First-principles data

DFT-HSE06 predicts that Mo on Zn's site in MgZnSe2 in P-4m2 (an ordered alloy) has a distance between Mo and its nearest neighbor Se in the +2 charge state of 2.43 Å, a magnitude of the Mo displacement from its lattice site for defect charge +2 of 0.01 Å, a distance between Mo and its nearest neighbor Se in the +1 charge state of 2.50 Å, a magnitude of the Mo displacement from its lattice site for defect charge +1 of 0.14 Å, a distance between Mo and its nearest neighbor Se in the 0 charge state of 2.58 Å and a magnitude of the Mo displacement from its lattice site for defect charge 0 of 0.04 Å.